Calculated properties

When CdI2-type tin(IV) selenide is calculated with phonons at Γ and the response to a field (r²SCAN+rVV10), the static permittivity, as AMSET was given it is 16.6 and the polar phonon's effective energy is 27 meV.
We ran phonons at Γ and the response to a field (r²SCAN+rVV10) on Cu3Y7Te12 (P1) and found that its static permittivity, as AMSET was given it is 17.0 and its polar phonon's effective energy is 22 meV.
We ran phonons at Γ and the response to a field (r²SCAN) on Mo2Ra3O9 (R-3c) (temperature: 900, bands: hse06, carriers: electrons, doping: 19) and found that its static permittivity, as AMSET was given it is 16.4 and its polar phonon's effective energy is 39 meV.
We ran phonons at Γ and the response to a field (r²SCAN+rVV10) on ZrSnSe4 (Imm2) and found that its static permittivity, as AMSET was given it is 18.9 and its polar phonon's effective energy is 19 meV.
We ran phonons at Γ and the response to a field (r²SCAN+rVV10) on hexagonal antiperovskite Ba3SbN (P63/mmc) and found that its static permittivity, as AMSET was given it is 32.5 and its polar phonon's effective energy is 25 meV.
When ordered GaAs0.875P0.125 (F-43m) is calculated with phonons at Γ and the response to a field (r²SCAN), the static permittivity, as AMSET was given it is 13.2 and the polar phonon's effective energy is 37 meV.
When ordered MgSe0.75S0.25 (R3m) is calculated with phonons at Γ and the response to a field (r²SCAN), the static permittivity, as AMSET was given it is 6.6 and the polar phonon's effective energy is 45 meV.
When AlCdCuTe3 (C222_1) (temperature: 600, bands: hse06, carriers: electrons, doping: 19) is calculated with phonons at Γ and the response to a field (r²SCAN), the static permittivity, as AMSET was given it is 10.6 and the polar phonon's effective energy is 22 meV.
When Ta4Cu2O11 (C2/c) is calculated with phonons at Γ and the response to a field (r²SCAN), the static permittivity, as AMSET was given it is 63.1 and the polar phonon's effective energy is 54 meV.
When Be2MgSe3 (Cc) is calculated with phonons at Γ and the response to a field (r²SCAN+rVV10), the static permittivity, as AMSET was given it is 7.7 and the polar phonon's effective energy is 55 meV.
When Sc2TeS2 (Immm) is calculated with phonons at Γ and the response to a field (r²SCAN+rVV10), the static permittivity, as AMSET was given it is 19.2 and the polar phonon's effective energy is 39 meV.
When MgSbO3 (R3) is calculated with phonons at Γ and the response to a field (r²SCAN), the static permittivity, as AMSET was given it is 50.2 and the polar phonon's effective energy is 59 meV.
We ran phonons at Γ and the response to a field (r²SCAN+rVV10) on ZnYCsTe3 (Cmcm) and found that its static permittivity, as AMSET was given it is 11.2 and its polar phonon's effective energy is 17 meV.
We ran phonons at Γ and the response to a field (r²SCAN) on SnInAgS4 (Imma) and found that its static permittivity, as AMSET was given it is 12.9 and its polar phonon's effective energy is 33 meV.
We ran phonons at Γ and the response to a field (r²SCAN) on TiMg4N4 (P-1) and found that its static permittivity, as AMSET was given it is 12.3 and its polar phonon's effective energy is 78 meV.
When Ca2W3O8 (Cm) is calculated with phonons at Γ and the response to a field (r²SCAN+U), the static permittivity, as AMSET was given it is 13.2 and the polar phonon's effective energy is 66 meV.